Hf5CoRu4 (P4/mmm) / DFT (r2SCAN) / states at Fermi level with spin-orbit coupling 0.32 per eV per atom / cohesive energy with spin-orbit coupling 6.69 eV/atom